DFT results

B3LYP run on CuBSeS (I2_12_12_1, #24), SL with (m, n) = (1, 1) finished: strong-absorption onset (α = 10 μm⁻¹) = 4.102 eV, reflectivity at 589 nm = 22.32 %, index of refraction at 589 nm = 2.791, extinction coefficient k at 589 nm = 0.000, index of refraction at 193 nm = 2.385, extinction coefficient k at 193 nm = 1.951
r²SCAN+rVV10 run on SnPb3SeSTe2 (Pm, #6), SL with (m, n) = (2, 2) (remark: doubtful: the cells may differ in a second way, such as a distortion that only some of them made, so their differences needn't come from the stated change) finished: strong-absorption onset (α = 10 μm⁻¹) = 1.354 eV, reflectivity at 589 nm = 55.48 %, index of refraction at 589 nm = 5.698, extinction coefficient k at 589 nm = 2.516
PBEsol run on cubic potassium tantalate (remark: doubtful: two programs disagree under PBEsol) finished: strong-absorption onset (α = 10 μm⁻¹) = 2.890 eV, index of refraction at 193 nm = 0.844, extinction coefficient k at 193 nm = 1.503 [measured: refractive index = 2.24 (cubic, single crystal, at 623 nm)]
r²SCAN run on BaCdBiH (P4/nmm) finished: strong-absorption onset (α = 10 μm⁻¹) = 1.752 eV, reflectivity at 589 nm = 44.41 %, index of refraction at 589 nm = 4.561, extinction coefficient k at 589 nm = 1.376, index of refraction at 193 nm = 0.893, extinction coefficient k at 193 nm = 1.631
MS-PBEl run on Cu2KRbC4 (P-4m2, #115), SL with (m, n) = (1, 1) finished: strong-absorption onset (α = 10 μm⁻¹) = 2.480 eV, reflectivity at 589 nm = 15.55 %, index of refraction at 589 nm = 2.302, extinction coefficient k at 589 nm = 0.003, index of refraction at 193 nm = 1.483, extinction coefficient k at 193 nm = 0.408
mBEEF run on Ag2SiTeSe2 (Cmc2_1, #36) finished: strong-absorption onset (α = 10 μm⁻¹) = 2.103 eV, reflectivity at 589 nm = 30.03 %, index of refraction at 589 nm = 3.353, extinction coefficient k at 589 nm = 0.469, index of refraction at 193 nm = 1.992, extinction coefficient k at 193 nm = 1.587
HSE06 run on Sc2LiNaS4 (P3m1, #156), SL with (m, n) = (3, 3) finished: strong-absorption onset (α = 10 μm⁻¹) = 3.678 eV, reflectivity at 589 nm = 18.53 %, index of refraction at 589 nm = 2.511, extinction coefficient k at 589 nm = 0.000, index of refraction at 193 nm = 2.234, extinction coefficient k at 193 nm = 1.743
r²SCAN run on SnGeSe4 (P2221), 2 + 2 superlattice finished: strong-absorption onset (α = 10 μm⁻¹) = 2.357 eV, reflectivity at 589 nm = 28.54 %, index of refraction at 589 nm = 3.291, extinction coefficient k at 589 nm = 0.094, index of refraction at 193 nm = 1.866, extinction coefficient k at 193 nm = 1.762
TASK run on Bi2CaO4 (C2/m, #12) finished: strong-absorption onset (α = 10 μm⁻¹) = 4.838 eV, reflectivity at 589 nm = 12.48 %, index of refraction at 589 nm = 2.092, extinction coefficient k at 589 nm = 0.000, index of refraction at 193 nm = 2.192, extinction coefficient k at 193 nm = 1.163
PBEsol run on Ag4Si2TeSSe4 (Pmc21), 2 + 2 superlattice finished: strong-absorption onset (α = 10 μm⁻¹) = 1.818 eV, reflectivity at 589 nm = 33.99 %, index of refraction at 589 nm = 3.528, extinction coefficient k at 589 nm = 0.936, index of refraction at 193 nm = 1.937, extinction coefficient k at 193 nm = 1.732
HSE03 run on ZnMg3Se2S2 (Pm, #6), SL with (m, n) = (2, 2) finished: strong-absorption onset (α = 10 μm⁻¹) = 4.448 eV, reflectivity at 589 nm = 14.10 %, index of refraction at 589 nm = 2.202, extinction coefficient k at 589 nm = 0.000, index of refraction at 193 nm = 2.830, extinction coefficient k at 193 nm = 1.525
PBEsol run on Ag2SiSSe2 (Cmc2_1, #36) finished: strong-absorption onset (α = 10 μm⁻¹) = 1.873 eV, reflectivity at 589 nm = 31.76 %, index of refraction at 589 nm = 3.443, extinction coefficient k at 589 nm = 0.665, index of refraction at 193 nm = 2.042, extinction coefficient k at 193 nm = 1.625
PBEsol run on ScGaInAlN4 (P1), 2 + 2 superlattice (remark: doubtful: the cells may differ in a second way, such as a distortion that only some of them made, so their differences needn't come from the stated change) finished: strong-absorption onset (α = 10 μm⁻¹) = 3.458 eV
r²SCAN run on SbNbO4 (Cmc2_1, #36) finished: strong-absorption onset (α = 10 μm⁻¹) = 3.196 eV, reflectivity at 589 nm = 18.73 %, index of refraction at 589 nm = 2.526, extinction coefficient k at 589 nm = 0.000, index of refraction at 193 nm = 2.100, extinction coefficient k at 193 nm = 1.523 [measured: SbNbO4 (stibiocolumbite, Pna21): refractive index = 2.42 (at 589 nm, least principal value)]
HSE06 run on Ge4SeSTe2 (Pm, #6), SL with (m, n) = (2, 2) finished: strong-absorption onset (α = 10 μm⁻¹) = 1.035 eV, reflectivity at 589 nm = 42.33 %, index of refraction at 589 nm = 4.357, extinction coefficient k at 589 nm = 1.233, index of refraction at 193 nm = 1.119, extinction coefficient k at 193 nm = 2.331
r²SCAN run on GeSe2 (germanium diselenide) (P4_2/nmc, #137) finished: strong-absorption onset (α = 10 μm⁻¹) = 2.792 eV, reflectivity at 589 nm = 25.11 %, index of refraction at 589 nm = 2.991, extinction coefficient k at 589 nm = 0.217, index of refraction at 193 nm = 1.876, extinction coefficient k at 193 nm = 1.757 [measured: GeSe2 (phase not stated): refractive index = 2.83 (at 589 nm, middle principal value)]
RS-DDH run on MgCaPN3 (Cm, #8), SL with (m, n) = (2, 2) (remark: doubtful: differences from other cells or methods may come from unequal k-meshes, smearings or other settings) finished: strong-absorption onset (α = 10 μm⁻¹) = 5.989 eV
r²SCAN run on CsCN (cesium cyanide) (R3m, #160) finished: strong-absorption onset (α = 10 μm⁻¹) = 6.291 eV, reflectivity at 589 nm = 6.055 %, index of refraction at 589 nm = 1.653, extinction coefficient k at 589 nm = 0.000, index of refraction at 193 nm = 2.142, extinction coefficient k at 193 nm = 0.259
PBEsol run on RbCN (R3m, #160) finished: strong-absorption onset (α = 10 μm⁻¹) = 5.759 eV, reflectivity at 589 nm = 6.565 %, index of refraction at 589 nm = 1.689, extinction coefficient k at 589 nm = 0.000, index of refraction at 193 nm = 2.212, extinction coefficient k at 193 nm = 0.310
GW (G0W0@HSE06) run on Al2YLaO6 (P4/mmm, #123), SL with (m, n) = (1, 1) (remark: doubtful: the result may have an error that comes from the set-up or the analysis) finished: strong-absorption onset (α = 10 μm⁻¹) = 6.692 eV, index of refraction at 193 nm = 2.540, extinction coefficient k at 193 nm = 0.028
PBEsol run on VGa2PO8 (P-4, #81), SL with (m, n) = (2, 2) finished: strong-absorption onset (α = 10 μm⁻¹) = 3.785 eV, reflectivity at 589 nm = 8.589 %, index of refraction at 589 nm = 1.829, extinction coefficient k at 589 nm = 0.000, index of refraction at 193 nm = 1.778, extinction coefficient k at 193 nm = 0.749
rev-vdW-DF2 run on Al2SeSBrCl (Pm), 2 + 2 superlattice finished: strong-absorption onset (α = 10 μm⁻¹) = 4.191 eV, reflectivity at 589 nm = 15.33 %, index of refraction at 589 nm = 2.287, extinction coefficient k at 589 nm = 0.000, index of refraction at 193 nm = 2.027, extinction coefficient k at 193 nm = 1.523
BEEF-vdW run on GaAlCu2S4 (P222_1, #17), SL with (m, n) = (2, 2) finished: strong-absorption onset (α = 10 μm⁻¹) = 2.143 eV, reflectivity at 589 nm = 28.15 %, index of refraction at 589 nm = 3.207, extinction coefficient k at 589 nm = 0.394, index of refraction at 193 nm = 2.599, extinction coefficient k at 193 nm = 1.689
DD-RSH-CAM run on scheelite-type zirconium silicate finished: strong-absorption onset (α = 10 μm⁻¹) = 7.498 eV, reflectivity at 589 nm = 9.469 %, index of refraction at 589 nm = 1.889, extinction coefficient k at 589 nm = 0.000, index of refraction at 193 nm = 2.138, extinction coefficient k at 193 nm = 0.000 [measured: ZrSiO4 (zircon, I41/amd): refractive index = 1.95 (average value)]